Computed values

## CoFe3N4 (cobalt iron nitride) [No. 42]
vdW-DF2 results
remark: doubtful: it includes the strain energy of another functional's geometry
energy relative to the ordered Pc structure: -0.580 meV/atom